{"formula": "VSbCl", "sg": "P3m1, trigonal", "xc": "PBE+D3(BJ)", "remark": "not the ground state; doubtful", "density of states within about 0.2 eV of the Fermi level [states/eV per atom]": 0.438, "spin polarisation near the Fermi level [%]": -14.68}
{"formula": "SnTiMoSe6", "sg": "Cm, monoclinic", "case": "on the lattice of SnTiMoS6", "xc": "rev-vdW-DF2", "remark": "doubtful", "density of states within about 0.2 eV of the Fermi level [states/eV per atom]": 0.439}
{"formula": "NbW2Al", "sg": "Fm-3m", "xc": "DFT (PBE)", "density of states within about 0.2 eV of the Fermi level [states/eV per atom]": 0.923, "mean Fermi velocity [10⁵ m/s]": 4.373, "shear modulus (Hill average) [GPa]": 45.13, "Young's modulus (Hill average) [GPa]": 126.4, "elastic constant C11 [GPa]": 222.3, "elastic constant C12 [GPa]": 206.2}
{"formula": "NaZnO4", "sg": "P2/m, monoclinic", "case": "-0.75% uniaxial strain along [010]", "xc": "DFT-LDA", "density of states within about 0.2 eV of the Fermi level [states/eV per atom]": 0.688, "energy relative to the unstrained cell [meV/atom]": 0.039, "uniaxial stress, positive in tension [GPa]": -0.582}